Simulation summary

Task: estimate the rev-vdW-DF2 result for substitutional Br at the Ni site 2.1 Å below the Al/Ni-terminated NiAl(110) surface (remark: metastable, as a structure with a displaced host atom lies over 1 eV lower).
Answer: height h of Br above the top atoms of the bare surface -1.60 Å, distance of Br from the ideal lattice position 0.54 Å, d_min(Br–Ni) 2.57 Å, d_min(Br–Al) 2.64 Å, net Bader charge of Br -0.99 e and maximum relaxation distance of any host atom 0.62 Å

Q: What does ωB97M-V/C-PCM//B3LYP-D4 give for the aqueous cleavage of the Si-O bond of Si(OPO(OH)2)(OSiH3)2-OSiH3 (a cluster model of SiO2) by HF2⁻ (3 extra explicit H2O, [etchant] = 1 M, associative pathway) (remark: this method missed its lab check)?
A: The activation free energy at 25 °C (largest rise from the reactants or any earlier minimum) is 30.2 kJ/mol and the log10 of the pseudo-first-order Eyring rate constant per bond in s⁻¹ at 25 °C and 1 mol/L etchant is 7.5.